Calculated properties

Q: What does DFT-PBEsol give for Al substituting for Mg in Ba4Mg3 [Cmmm] (1 in 12)?
A: The ΔE_sub is 0.09 eV.

Task: estimate the DFT-r2SCAN result for a S atom occupying an As lattice site (site 1 of 4) in rhombohedral CdAl4As4Se [R3m] (sublattice concentration 1/16).
Answer: ΔE_sub 0.43 eV

Task: estimate the DFT-HSE06 result for a Hf atom occupying a Ti lattice site in tetragonal TiMo2 [I4/mmm] (sublattice concentration 1/9) (remark: doubtful: it includes the strain energy of another functional's geometry).
Answer: ΔE_sub 0.30 eV

Task: estimate the SevenNet-l3i5 (machine-learned potential) result for Hf substituting for Ca in Ca2RhPt3Si4 [C222] (1 in 6).
Answer: ΔE_sub 0.52 eV

Q: What does DFT-HSE06 give for a Sb atom occupying an As lattice site in monoclinic Be2Si2P3As [C2] (sublattice concentration 1/6) (remark: doubtful: it includes the strain energy of another functional's geometry)?
A: The ΔE_sub is 1.14 eV.

Task: estimate the DFT-HSE06 result for an Au atom occupying a Pd lattice site in orthorhombic PdAg5 [Cmmm] (sublattice concentration 1/6) (remark: doubtful).
Answer: ΔE_sub 0.30 eV

Task: estimate the DFT-HSE06 result for a Zn atom occupying an Al lattice site in tetragonal CaGa3Al [I4mm] (sublattice concentration 1/9).
Answer: ΔE_sub -0.19 eV

Q: What does DFT-r2SCAN give for a Pd atom occupying a Cu lattice site (site 1 of 3) in tetragonal Zr2NiCu3Si4 [P-4m2] (sublattice concentration 1/12)?
A: The ΔE_sub is -0.49 eV.

Task: estimate the r²SCAN+rVV10 result for a Mn atom occupying a Si lattice site in wadsleyite (Mg2SiO4) [Imma] (sublattice concentration 1/8) (remark: doubtful: the cell isn't fully relaxed).
Answer: ΔE_sub 4.53 eV

Q: What does BEEF-vdW give for a Hf atom occupying a Ti lattice site (14-fold site) in tetragonal Ti5Si4 [P41212] (sublattice concentration 1/20) (remark: doubtful: it includes the strain energy of another functional's geometry)?
A: The ΔE_sub is 0.47 eV.

Q: What does PET-OMat-S (machine-learned potential) give for a Bi atom occupying an As lattice site in orthorhombic ScAsS3 [Pnma] (sublattice concentration 1/8) (remark: doubtful: it includes the strain energy of another functional's geometry)?
A: The ΔE_sub is -0.66 eV.

Task: estimate the r²SCAN+rVV10 result for Na at a substitutional site in cubic Si [Ia-3] (sublattice concentration 1/64) (remark: doubtful).
Answer: ΔE_sub 2.28 eV

Q: What does BEEF-vdW give for a Ga atom occupying a Hg lattice site in monoclinic CdHg2S3 [C2] (sublattice concentration 1/8)?
A: The ΔE_sub is -0.11 eV.

Task: estimate the SCAN+rVV10 result for a Co atom occupying a Zn lattice site in stannite-type Cu2ZnGeTe4 (sublattice concentration 1/4) (remark: doubtful: it includes the strain energy of another functional's geometry).
Answer: ΔE_sub 0.83 eV

Task: estimate the DFT-r2SCAN result for a Pd atom occupying an As lattice site in tetragonal Cu3AsSe4 [I-42m] (sublattice concentration 1/4).
Answer: ΔE_sub 0.04 eV

Task: estimate the GAM result for V substituting for Ti (6-fold site) in Ti3Fe4P4 [Immm] (1 in 9) (remark: doubtful: it includes the strain energy of another functional's geometry).
Answer: ΔE_sub 0.96 eV